Computed values

r²SCAN shifted to the HSE06 gap run on La3Y13O24 (P1) finished: lowest photon energy with direct absorption coefficient α_dir ≥ 1 μm⁻¹ = 5.46 eV, calculated optical absorption onset relative to Eg = 0.11 eV, lowest photon energy with direct absorption coefficient α_dir ≥ 10 μm⁻¹ = 6.21 eV, α at 589 nm (direct transitions only) = 0.00 per μm, maximum theoretical PV efficiency for a 0.5-micrometer-thick absorber (direct absorption only) = 0.0 %
r²SCAN shifted to the HSE06 gap run on AuSiF6 (P-1) finished: lowest photon energy with direct absorption coefficient α_dir ≥ 1 μm⁻¹ = 3.25 eV, calculated optical absorption onset relative to Eg = 0.01 eV, lowest photon energy with direct absorption coefficient α_dir ≥ 10 μm⁻¹ = 5.03 eV, α at 589 nm (direct transitions only) = 0.00 per μm, maximum theoretical PV efficiency for a 0.5-micrometer-thick absorber (direct absorption only) = 0.7 %
r²SCAN shifted to the HSE06 gap run on KAc(NH2)4 (C2/c) finished: lowest photon energy with direct absorption coefficient α_dir ≥ 1 μm⁻¹ = 4.13 eV, calculated optical absorption onset relative to Eg = 0.38 eV, lowest photon energy with direct absorption coefficient α_dir ≥ 10 μm⁻¹ = 5.32 eV, α at 589 nm (direct transitions only) = 0.00 per μm, maximum theoretical PV efficiency for a 0.5-micrometer-thick absorber (direct absorption only) = 0.0 %
r²SCAN+rVV10 shifted to the HSE06 gap run on C26H34N4O6S2 (P-1) finished: lowest photon energy with direct absorption coefficient α_dir ≥ 1 μm⁻¹ = 4.27 eV, calculated optical absorption onset relative to Eg = 0.01 eV, lowest photon energy with direct absorption coefficient α_dir ≥ 10 μm⁻¹ = 4.31 eV, α at 589 nm (direct transitions only) = 0.00 per μm, maximum theoretical PV efficiency for a 0.5-micrometer-thick absorber (direct absorption only) = 0.0 %